{"compound": "ZrCoGe", "space_group": "P63/mmc", "method": "PBEsol", "bulk modulus [GPa]": 167}
{"compound": "Zr₄ZnC₂Bi", "space_group": "P-6m2, No. 187", "method": "r2SCAN", "cell volume per atom [Å3/atom]": 18}